First-principles data

Formula, Case, Theory, Remark, Result
bare Co(0001), "Cl atom (bonded to Al, and to 2 Co of the surface) of intact adsorbed AlMe2Cl, coverage 1.19 per nm²", RPBE ΔSCF on r2SCAN+rVV10 geometries, "its lab check passed, but had no case like this; partly dissociated, with a bond stretched by over 18%; at best metastable, as a reacted form is lower", "core-level Cl 2p3/2 binding energy (from the Fermi level, calibrated to one measured line) 198.80 eV"
"H/Si₀.₅Ge₀.₅(100)-(2×1) with two H per dimer, one on each atom", "Cl atom (in Cl3Ti; bonded to Ti; one of 3 alike) of the adsorbed product of the step Si-H* + TiCl4 → Si-TiCl3* + HCl, coverage 0.82 per nm²", PBEsol ΔSCF on r2SCAN+rVV10 geometries, "its lab check passed, but had no case like this; one random arrangement of the alloy; the product may have lower forms; less sure, as electrons probably drifted into a level that the hole pulls down", "core-level Cl 2p3/2 binding energy (from the vacuum level of the adsorbate-free surface, calibrated to one measured line) 203.78 eV"